Simulation summary

intermetallic AuSn2(111) [Fm-3m], 15.3 Å film / PET-OMat-S (machine-learned potential) / E_surf: 0.30 J m-2
In3Al2GaN6 [Cm], (010) surface, 10.0 Å film / r²SCAN / E_surf: 1.62 J m-2
TaW2CN2(010) [Amm2], 8.8 Å film / r2SCAN+rVV10 (remark: doubtful: it includes the strain energy of another functional's geometry) / E_surf: 3.04 J m-2
hcp aluminum(10-11), 10.9 Å film / PBE (remark: doubtful: it includes the strain energy of another functional's geometry) / E_surf: 0.93 J m-2 [measured: Al (Fm-3m): mean surface energy = 0.98 J/m² (solid-vapor surface)]
intermetallic RuCuAl4(100) [I422], 11.9 Å film / r2SCAN+rVV10 (remark: doubtful: it includes the strain energy of another functional's geometry) / E_surf: 1.93 J m-2
palladium diselenide(100) [Pa-3], 9.3 Å film / PET-OMat-S (machine-learned potential) / E_surf: 0.21 J m-2
Ta3CN2(010) [Amm2], 18.3 Å film / PET-OMAD-S (machine-learned potential) / E_surf: 3.18 J m-2
Ti4CN(100) [Cmmm], 14.1 Å film / r²SCAN (remark: doubtful: it includes the strain energy of another functional's geometry) / E_surf: 2.79 J m-2
HfTiCSi [Pmc21], (010) surface, 4.8 Å film / PBE / E_surf: 1.92 J m-2
CoNiGe2 [Pmc21], (010) surface, 5.9 Å film / LDA (remark: doubtful: it includes the strain energy of another functional's geometry) / E_surf: 2.26 J m-2
intermetallic Ni2Cu3(110) [I4/mmm], 7.0 Å film / r²SCAN (remark: doubtful: it includes the strain energy of another functional's geometry) / E_surf: 2.08 J m-2
MnP-type PdSi [Pnma], (100) surface, 11.1 Å film / PBEsol / E_surf: 1.81 J m-2
ordered Zr0.5Ti0.5O2(010) [P21/m], 5.4 Å film / PBEsol / E_surf: 1.11 J m-2
Cu [Fm-3m], (001) surface, 7.3 Å film / SevenNet-0 (machine-learned potential) / E_surf: 1.50 J m-2 [measured: Cu (Fm-3m): mean surface energy = 1.65 J/m²]
wurtzite MgSe [P63mc], (11-20) surface, 4.2 Å film / PET-OMat-S (machine-learned potential) / E_surf: 0.36 J m-2
anti-CdI2-type dititanium oxide(10-10), 10.3 Å film / PET-OMat-S (machine-learned potential) / E_surf: 2.14 J m-2
Sr2TiNbO6 (strontium titanium niobium oxide) [I4/m], (100)-oriented surface, 5.6 Å film / SevenNet-l3i5 (machine-learned potential) / E_surf: 0.77 J m-2
ordered Ta0.5Nb0.5As0.5P0.5(010) [Imm2], 6.9 Å film / PBE / E_surf: 2.39 J m-2
α-lanthanum dicarbide(110), 11.2 Å film / r²SCAN / E_surf: 0.67 J m-2
pyrite-type iridium oxide(001), 4.9 Å film / PBE (remark: doubtful: it includes the strain energy of another functional's geometry) / E_surf: 1.75 J m-2
cubic boron arsenide(110), 15.2 Å film / PET-OMAD-S (machine-learned potential) / E_surf: 1.62 J m-2
aluminum phosphide(0001) [R-3m], 13.2 Å film / revTPSS / E_surf: 1.57 J m-2
polar orthorhombic zirconium dioxide(100), 5.3 Å film / RPBE (remark: doubtful: it includes the strain energy of another functional's geometry) / E_surf: 0.83 J m-2 [measured: ZrO2 (monoclinic, P21/c): mean surface energy = 3.4 J/m² (surface enthalpy, anhydrous surface, averaged over facets, calorimetry on nanoparticles)]
fcc tin(111), 16.4 Å film / PBEsol / E_surf: 0.40 J m-2 [measured: Sn (I41/amd): mean surface energy = 0.68 J/m² (polycrystal)]